{"formula": "monoclinic HfO2", "sg": "#14", "case": "interstitial Li paired with Lu substituting for Hf, charge +1, spin 1/2, about C1 symmetry, nucleus: O with 3 Hf at 2.04 to 2.17 Å, 2.72 Å from the atom with the most spin", "xc": "DD-PBE0 on HSE06 geometries", "Fermi contact hyperfine coupling a_iso of ¹⁷O [MHz]": -11.1, "¹⁷O anisotropic HFCC A_aniso (A∥ = A_iso + 2A_aniso) [MHz]": -12.6, "CQ(¹⁷O) [MHz]": -1.39, "∫(ρ↑ − ρ↓) dV over the atom's Voronoi cell [electrons]": 0.073}
{"formula": "tetragonal SrTiO3", "case": "Os substituting for Ti, charge +3, spin 1/2, about C1 symmetry, nucleus: O with 1 Os at 1.82 Å, 1 Ti at 2.22 Å and 2 Sr at 2.77 to 2.82 Å, 1.82 Å from the atom with the most spin", "xc": "DD-PBE0 on HSE06 geometries", "remark": "some of the distortion may be the host's own", "Fermi contact hyperfine coupling a_iso of ¹⁷O [MHz]": 1.47, "¹⁷O anisotropic HFCC A_aniso (A∥ = A_iso + 2A_aniso) [MHz]": -2.03, "CQ(¹⁷O) [MHz]": -1.16, "∫(ρ↑ − ρ↓) dV over the atom's Voronoi cell [electrons]": -0.022}
{"formula": "monoclinic ZrO2", "sg": "P21/c", "case": "C on O's site next to Nb on Zr's site, charge -2, spin 1/2, on the O site with 4 Zr at a mean 2.21 Å, about C1 symmetry, nucleus: O with 2 Zr at 2.05 to 2.12 Å and 1 Nb at 2.10 Å, 2.1 Å from the atom with the most spin", "xc": "HSE06", "Fermi contact hyperfine coupling a_iso of ¹⁷O [MHz]": 3.87, "¹⁷O anisotropic HFCC A_aniso (A∥ = A_iso + 2A_aniso) [MHz]": -2.56, "CQ(¹⁷O) [MHz]": -1.55, "asymmetry parameter of the electric-field-gradient (EFG) tensor": 0.67, "∫(ρ↑ − ρ↓) dV over the atom's Voronoi cell [electrons]": 0.035, "s-orbital spin population in the atom's PAW sphere [electrons]": -0.001}
{"formula": "alpha-quartz SiO2", "sg": "#154", "case": "interstitial Na paired with Hf substituting for Si, charge 0, spin 1/2, about C1 symmetry, nucleus: O with 1 Si at 1.58 Å, 1 Hf at 2.01 Å and 1 Na at 2.12 Å, 2.01 Å from the atom with the most spin", "xc": "PBEsol on HSE06 geometries", "remark": "this charge is never the stable one", "Fermi contact hyperfine coupling a_iso of ¹⁷O [MHz]": -47.7, "¹⁷O anisotropic HFCC A_aniso (A∥ = A_iso + 2A_aniso) [MHz]": -2.07, "CQ(¹⁷O) [MHz]": -3.30, "∫(ρ↑ − ρ↓) dV over the atom's Voronoi cell [electrons]": 0.046}
{"formula": "HfZrO4", "sg": "#7", "case": "W substituting for Hf paired with Si substituting for Hf, polar orthorhombic phase, Hf and Zr in alternate (001) planes, charge -1, spin 3/2, about C1 symmetry, nucleus: O with 2 Zr at 2.00 to 2.14 Å and 1 W at 2.06 Å, 2.06 Å from the atom with the most spin", "xc": "PBEsol on HSE06 geometries", "Fermi contact hyperfine coupling a_iso of ¹⁷O [MHz]": -3.19, "¹⁷O anisotropic HFCC A_aniso (A∥ = A_iso + 2A_aniso) [MHz]": 1.76, "∫(ρ↑ − ρ↓) dV over the atom's Voronoi cell [electrons]": 0.110}
{"formula": "α-Al2O3", "sg": "#167", "case": "Zn substituting for Al paired with Cl substituting for O, charge +1, spin 1/2, about C1 symmetry, nucleus: O with 3 Al at 1.87 to 2.03 Å, with the most spin", "xc": "HSE06", "Fermi contact hyperfine coupling a_iso of ¹⁷O [MHz]": -52.6, "¹⁷O anisotropic HFCC A_aniso (A∥ = A_iso + 2A_aniso) [MHz]": -116, "CQ(¹⁷O) [MHz]": -12.0, "asymmetry parameter of the electric-field-gradient (EFG) tensor": 0.27, "∫(ρ↑ − ρ↓) dV over the atom's Voronoi cell [electrons]": 0.741, "s-orbital spin population in the atom's PAW sphere [electrons]": 0.012}
{"formula": "cubic Y2O3", "sg": "Ia-3", "case": "Fe on Y's site, charge 0, spin 5/2, on the Y site with 6 O at a mean 2.28 Å, about S6 symmetry, nucleus: O with 1 Fe at 2.13 Å and 3 Y at 2.27 to 2.32 Å, 2.13 Å from the atom with the most spin, mean of 6 alike", "xc": "r2SCAN on HSE06 geometries", "remark": "in a test radical the isotropic part was over 25% off the all-electron value", "Fermi contact hyperfine coupling a_iso of ¹⁷O [MHz]": -11.1, "¹⁷O anisotropic HFCC A_aniso (A∥ = A_iso + 2A_aniso) [MHz]": -2.40}
{"formula": "beta-Ga2O3", "sg": "#12", "case": "Ga vacancy paired with Hf substituting for Ga, charge -1, spin 1/2, on the Ga site with 4 O at a mean 1.84 Å and the Ga site with 4 O at a mean 1.84 Å, about Cs symmetry, nucleus: O with 2 Ga at 1.98 to 1.99 Å, with the most spin", "xc": "r2SCAN on HSE06 geometries", "remark": "this charge is never the stable one; in a test radical the isotropic part was over 25% off the all-electron value", "Fermi contact hyperfine coupling a_iso of ¹⁷O [MHz]": -102, "¹⁷O anisotropic HFCC A_aniso (A∥ = A_iso + 2A_aniso) [MHz]": -131}